Simulation summary

* fluorinated (001) surface of monoclinic HfO2 with a bridging F coverage of 7.6 nm⁻², intact adsorbed EtSH, θ = 0.95 nm⁻²: r2SCAN on r2SCAN+rVV10 geometries (remark: one of several forms of this termination; the surface is metastable, as it has a lower form) adsorption-induced vacuum level shift ΔE_vac (relative to the surface without adsorbate) -0.65 eV